- the reaction Ru(chd)(CO)3* → Ru(CO)3* + chd* on Ru(10-15) precovered with 11.8 H per nm², 1.69 nm² cell, chd: 1,3-cyclohexadiene: optB88-vdW//rev-vdW-DF2 (remark: the same calculation in rev-vdW-DF2 missed its lab check on clean surfaces' barriers; DFT didn't follow the whole path) E_TS relative to the gas-phase reactant -0.88 eV